DFT results

[r2SCAN+D4] tetragonal F2Xe (I4/mmm): average volume per atom = 21 Å3/atom
[AM05] P2-CoNaO2 (P63/mmc): formation energy per atom = -1.4 eV atom⁻¹
[r²SCAN] monoclinic CoSe2 (C2/m): a = 17.84 Å, b-axis lattice constant = 3.542 Å, c-axis length = 4.883 Å, crystal density = 7.005 g/cm3, avg. NN distance r_NN = 2.349 Å, ∠(a, c) of the conventional cell = 90.36 °; vs experimental value: CoSe2 (trogtalite, Pa-3): density = 7.12 g/cm³ (calculated from X-ray cell)
[LDA] cubic Ba2LiO6Ru (Fm-3m): formation energy per atom = -2.3 eV atom⁻¹
[r²SCAN] cubic Al2Pd (Fm-3m), under biaxial strain of -1.5% in the (110) plane: crystal density = 5.256 g/cm3, avg. NN distance r_NN = 2.533 Å, minimum first-shell distance around Pd = 2.533 Å, longest Pd–neighbour distance in the first coordination sphere = 2.556 Å, lattice strain Δd/d_0 of the (110) planes = 1.596 %
[MS-PBEl] tetragonal CuLaNiSi2 (P4/nmm), +1.5% equibiaxial strain in (001), other strain components zero: DOS near E_F (about ±0.2 eV) = 0.390 states/eV per atom
[PBEsol] orthorhombic AgAu5In2 (Pmm2), fixed CoAu5In2 cell: calculated electronic band gap = 0.0 eV
[HSE06] tetragonal Co3P (I-4): calculated electronic band gap = 0.0 eV
[r²SCAN] orthorhombic Al4AsN2Sb (Pmm2), under biaxial strain of +1% in the (100) plane (remark: doubtful: the k-mesh, or the interpolation on it, may be too coarse): strain-induced change in total energy = 2.303 meV per atom, ⟨σ_∥⟩ (tension positive) = 1.960 GPa
[PET-OMAD-S (machine-learned potential)] Au8AgIn2 (C2/m): softest optical mode frequency at q = 0 (negative if unstable) = 38.03 cm^-1
[r²SCAN] CaPb2Se3 (I4/mmm): average volume per atom = 29 Å3/atom
[vdW-DF3-opt2] trigonal Ca2N2Sr (P-3m1): G_VRH = 31.12 GPa, Young's modulus (Voigt–Reuss–Hill average) = 81.12 GPa, C11 = 125.8 GPa, C12 = 52.96 GPa, C13 = 51.84 GPa
[MACE-MPA-0 (machine-learned potential)] tetragonal LuNSc2Zn (P4/mmm): G_VRH = 64.42 GPa, Young's modulus (Voigt–Reuss–Hill average) = 159.2 GPa, C11 = 167.4 GPa, C12 = 73.33 GPa, C13 = 57.05 GPa, C33 = 192.5 GPa
[SOGGA] monoclinic ordered Ba0.5Sr0.5PbTe2 (P2/m): calculated direct band gap = 1.463 eV
[WC] BiGeScTe4, isolated sheet, biaxial in-plane strain ε = +1.5% (remark: doubtful): conduction band minimum below the vacuum level = 5.0 eV
[r²SCAN] cubic Cs3HO4S (P-43m): calculated electronic band gap = 3.1 eV
[r2SCAN+rVV10] monoclinic Mo2PtTe8V (P2/m): average volume per atom = 27 Å3/atom
[r²SCAN] monoclinic S2SeSnZn2 (C2/m): formation energy per atom = -0.5 eV atom⁻¹
[PET-OMat-S+D3(BJ) (machine-learned potential)] monoclinic ordered BeSiP1.5As0.5 (C2): average volume per atom = 17 Å3/atom
[r²SCAN] tetragonal Cu3Ir4 (I4/mmm): DOS near E_F (about ±0.2 eV) = 0.755 states/eV per atom
[PET-OMat-S (machine-learned potential)] hexagonal AgCuIn2 (P-6m2): formation energy per atom = 0.1 eV atom⁻¹
[r²SCAN] orthorhombic Mn5Pt (Cmmm), +3.38% [001]/[100] shear strain: net magnetization = 0.0 Bohr magnetons per atom
[r2SCAN-L] α-As2Te3 (C2/m), under biaxial strain of -2.4% in the (100) plane: calculated direct band gap = 0.580 eV; vs experimental value: unstrained As2Te3 (monoclinic, C2/m): band gap = 1.0 eV (0 K)
[r2SCAN+D3(BJ)] He (Fm-3m), at 4 GPa: G_VRH = 7.58 GPa, Young's modulus (Voigt–Reuss–Hill average) = 19.74 GPa, C11 = 21.86 GPa, C12 = 13.95 GPa, C44 = 11.71 GPa